Calculated properties

| crystal | space group | case | method | result |
|---|---|---|---|---|
| AgCu₃Ni | Imm2 | biaxial ε_∥ = -1.5%, (001) plane | r2SCAN meta-GGA | min. optical phonon freq. at Γ (imag. as negative) 102.3 1/cm |
| Mg3Er | Fm-3m | - | r2SCAN meta-GGA | min. optical phonon freq. at Γ (imag. as negative) 163.0 1/cm |
| BiInO₈Ta₂ | P1̄ | ε_biax = +1.6% in the (001) plane, all other strains zero | HSE06 hybrid DFT | min. optical phonon freq. at Γ (imag. as negative) 44.55 1/cm |
| CaLa₂RuY | P4/mmm | - | DFT (PBEsol) | min. optical phonon freq. at Γ (imag. as negative) 43.13 1/cm |
| AuCuSb | F4̄3m | with the lattice vectors of AuSnSb | PET-OMat-S (machine-learned potential) | min. optical phonon freq. at Γ (imag. as negative) -68.96 1/cm |
| Al₃GaN₅Y | Imm2 | biaxial ε_∥ = +1%, (100) plane | DFT (PBEsol) | min. optical phonon freq. at Γ (imag. as negative) 84.46 1/cm; average electronic part of the relative permittivity 5.728; long-wavelength refractive index n_∞ averaged over polarisation directions 2.393 |
| SnSe2 | R-3m | - | rVV10 | min. optical phonon freq. at Γ (imag. as negative) 93.96 1/cm |
| Cs₂I₄S | I4/mmm | - | HISS | min. optical phonon freq. at Γ (imag. as negative) 18.57 1/cm |
| YScZr | P3m1 | - | r2SCAN meta-GGA | min. optical phonon freq. at Γ (imag. as negative) 53.55 1/cm |
| Cs₂FrO₄Ta | I4̄2m | - | HSE06 hybrid DFT | min. optical phonon freq. at Γ (imag. as negative) -43.59 1/cm |
| Al₂B₃N₅ | R3m | at 10 GPa | DFT (PBEsol) | min. optical phonon freq. at Γ (imag. as negative) 128.1 1/cm; average lattice thermal conductivity at room temperature 112.6 W m⁻¹ K⁻¹; lattice thermal conductivity perpendicular to the c axis at room temperature 143.0 W m⁻¹ K⁻¹; average κ_L at room temperature (isotopically pure) 118.8 W m⁻¹ K⁻¹ |
| C₄Nb₃Ta | Pm3̄m | - | MACE-MPA-0 (machine-learned potential) | min. optical phonon freq. at Γ (imag. as negative) 129.3 1/cm |